Computed values

gaseous SiFClI2 (name: chlorofluorodiiodosilane) was studied in PBE0-D3(BJ)//ωB97X-D3(BJ) (remark: not checked against measurements), where its EA_v equals 0.24 eV, its adiabatic electron affinity (AEA) equals 1.54 eV and its VDE (anion) equals 2.79 eV.